| formula | symmetry | system | method | remark | result |
|---|---|---|---|---|---|
| h-BN | P63/mmc | Al on B's site next to B on N's site, at the measured lattice, charge +3, spin 1/2, about Cs symmetry, nucleus: N with 3 B at 1.43 to 1.49 Å, 3.17 Å from the atom with the most spin, mean of 2 alike | DD-PBE0 on HSE06 geometries | - | isotropic part of the nitrogen-14 hyperfine tensor 1.34 MHz; axial part b of the ¹⁴N hyperfine interaction (A∥ = a_iso + 2b) 1.39 MHz; e²Qq/h (¹⁴N) 0.92 MHz; site spin magnetisation (Voronoi-cell integration) 0.024 electrons |
| wurtzite AlN | P63mc | C on N's site next to O on N's site, charge +1, spin 1/2, about C1 symmetry, nucleus: N with 4 Al at 1.86 to 1.94 Å, 3.08 Å from the atom with the most spin | r2SCAN on HSE06 geometries | in a test radical the isotropic part was over 25% off the all-electron value | isotropic part of the nitrogen-14 hyperfine tensor 7.49 MHz; axial part b of the ¹⁴N hyperfine interaction (A∥ = a_iso + 2b) 3.08 MHz |
| wurtzite gallium nitride | P6₃mc | substitutional Li impurity at the Ga site next to a substitutional Mg impurity at the Ga site, charge -1, spin 1, about Cs symmetry, nucleus: N with 3 Ga at 1.96 Å and 1 Li at 2.27 Å, 3.55 Å from the atom with the most spin | PBEsol on HSE06 geometries | - | isotropic part of the nitrogen-14 hyperfine tensor 6.88 MHz; axial part b of the ¹⁴N hyperfine interaction (A∥ = a_iso + 2b) 10.9 MHz; e²Qq/h (¹⁴N) 1.62 MHz; site spin magnetisation (Voronoi-cell integration) 0.486 electrons |